{"compound": "amorphous HfO₂ with 6.7 OH/nm²", "system": "dimethylbis(methylcyclopentadienyl)hafnium adsorbed on a full inhibitor layer of acetylacetone (enol) (bound by Hacac + OH* → C5H7O2* + H2O; 3.3 per nm²), less one molecule per cell,, 1.19 nm² slab cell, gas phase at 10 Pa", "method": "transition-state theory on ωB97M-V//r2SCAN+rVV10", "remark": "not checked against measurements; one patch of a glass that a learned potential made; with estimated vibrations", "log10 of the equilibrium fractional coverage by the intact molecule, ignoring reactions (250 °C)": -7.5}